Calculated properties

Task: estimate the MACE-MPA-0 (machine-learned potential) result for Ba2Zn2SiPb [P-6m2].
Answer: c$_{44}$ 19.82 GPa, Hill-averaged Poisson ratio 0.285, longitudinal wave speed c$_{L}$ in a polycrystal 3.231 km s⁻¹, polycrystalline transverse sound velocity 1.772 km s⁻¹ and Debye temperature from elastic constants 187.8 K

Task: estimate the DFT (PBEsol) result for W$_{3}$Mo$_{5}$ [P-4m2].
Answer: c$_{44}$ 126.6 GPa, Hill-averaged Poisson ratio 0.295, longitudinal wave speed c$_{L}$ in a polycrystal 5.934 km s⁻¹, polycrystalline transverse sound velocity 3.200 km s⁻¹ and Debye temperature from elastic constants 426.9 K

Q: What does MACE-MPA-0 (machine-learned potential) give for TiTa5Pt2 [P-4m2]?
A: The c$_{44}$ is 85.33 GPa, the Hill-averaged Poisson ratio is 0.334, the longitudinal wave speed c$_{L}$ in a polycrystal is 4.935 km s⁻¹, the polycrystalline transverse sound velocity is 2.465 km s⁻¹ and the Debye temperature from elastic constants is 320.4 K.

Q: What does hybrid DFT (HSE06) give for Mg$_{6}$In$_{2}$N [P4/mmm]?
A: The c$_{44}$ is 35.66 GPa, the Hill-averaged Poisson ratio is 0.263, the longitudinal wave speed c$_{L}$ in a polycrystal is 5.069 km s⁻¹, the polycrystalline transverse sound velocity is 2.872 km s⁻¹ and the Debye temperature from elastic constants is 354.6 K.

Q: What does DFT (PBEsol) give for CaYCuGa [F-43m]?
A: The c$_{44}$ is 44.13 GPa, the direction-averaged Drude plasma frequency is 4.626 eV, the directionally averaged resistivity–mean free path product is 12.31 10⁻¹⁶ Ω m², the Hill-averaged Poisson ratio is 0.277, the longitudinal wave speed c$_{L}$ in a polycrystal is 4.489 km s⁻¹ and the polycrystalline transverse sound velocity is 2.491 km s⁻¹.

Q: What does PET-OMat-S+D3(BJ) (machine-learned potential) give for SiBiSe$_{3}$ [R-3]?
A: The c$_{44}$ is 9.45 GPa and the Hill-averaged Poisson ratio is 0.274.

Q: What does PET-MAD-S 1.6 (machine-learned potential) give for Nb$_{4}$TaMo$_{3}$ [P4/mmm]?
A: The c$_{44}$ is 49.77 GPa, the Hill-averaged Poisson ratio is 0.316, the longitudinal wave speed c$_{L}$ in a polycrystal is 4.694 km s⁻¹, the polycrystalline transverse sound velocity is 2.434 km s⁻¹ and the Debye temperature from elastic constants is 314.3 K.

Task: estimate the SevenNet-l3i5 (machine-learned potential) result for Cs$_{3}$TeO$_{3}$F$_{3}$ [R3].
Answer: c$_{44}$ 15.71 GPa, Hill-averaged Poisson ratio 0.342, longitudinal wave speed c$_{L}$ in a polycrystal 2.970 km s⁻¹, polycrystalline transverse sound velocity 1.454 km s⁻¹ and Debye temperature from elastic constants 172.3 K

Task: estimate the BEEF-vdW result for InAl3Sb3As [P3m1].
Answer: c$_{44}$ 21.15 GPa, Hill-averaged Poisson ratio 0.271, calculated Vickers hardness (empirical relation) 3.800 GPa, longitudinal wave speed c$_{L}$ in a polycrystal 4.287 km s⁻¹, polycrystalline transverse sound velocity 2.405 km s⁻¹ and Debye temperature from elastic constants 255.5 K

Q: What does EAM (force field) give for Co$_{2}$PtNi [I4/mmm]?
A: The c$_{44}$ is 91.96 GPa, the Hill-averaged Poisson ratio is 0.366, the longitudinal wave speed c$_{L}$ in a polycrystal is 4.559 km s⁻¹, the polycrystalline transverse sound velocity is 2.098 km s⁻¹ and the Debye temperature from elastic constants is 309.7 K.

Q: What does MACE-MPA-0 (machine-learned potential) give for Ti$_{2}$GaC [R3m]?
A: The c$_{44}$ is 84.05 GPa, the Hill-averaged Poisson ratio is 0.247, the longitudinal wave speed c$_{L}$ in a polycrystal is 6.882 km s⁻¹, the polycrystalline transverse sound velocity is 3.991 km s⁻¹ and the Debye temperature from elastic constants is 550.5 K.

Q: What does MACE-MPA-0+D3(BJ) (machine-learned potential) give for GaAlNP [P3m1]?
A: The c$_{44}$ is 36.28 GPa, the Hill-averaged Poisson ratio is 0.308, the calculated Vickers hardness (empirical relation) is 6.182 GPa, the longitudinal wave speed c$_{L}$ in a polycrystal is 6.197 km s⁻¹, the polycrystalline transverse sound velocity is 3.263 km s⁻¹ and the Debye temperature from elastic constants is 437.6 K.

Q: What does MACE-MPA-0 (machine-learned potential) give for Ba$_{2}$Mg$_{2}$As$_{2}$O [I4/mmm]?
A: The c$_{44}$ is 20.30 GPa, the Hill-averaged Poisson ratio is 0.199, the longitudinal wave speed c$_{L}$ in a polycrystal is 3.767 km s⁻¹, the polycrystalline transverse sound velocity is 2.308 km s⁻¹ and the Debye temperature from elastic constants is 263.4 K.

Task: estimate the MACE-MPA-0 (machine-learned potential) result for Ta$_{4}$ZnC$_{2}$P [P-6m2].
Answer: c$_{44}$ 137.6 GPa, Hill-averaged Poisson ratio 0.274, longitudinal wave speed c$_{L}$ in a polycrystal 5.534 km s⁻¹, polycrystalline transverse sound velocity 3.089 km s⁻¹ and Debye temperature from elastic constants 426.4 K

Task: estimate the SevenNet-l3i5 (machine-learned potential) result for InAsO2 [R-3m].
Answer: c$_{44}$ 28.29 GPa, Hill-averaged Poisson ratio 0.411, longitudinal wave speed c$_{L}$ in a polycrystal 5.868 km s⁻¹, polycrystalline transverse sound velocity 2.281 km s⁻¹ and Debye temperature from elastic constants 308.7 K

Task: estimate the PET-OMat-S (machine-learned potential) result for MgLaCo2P2 [P-3m1].
Answer: c$_{44}$ 69.20 GPa, Hill-averaged Poisson ratio 0.262, longitudinal wave speed c$_{L}$ in a polycrystal 5.734 km s⁻¹, polycrystalline transverse sound velocity 3.258 km s⁻¹ and Debye temperature from elastic constants 429.4 K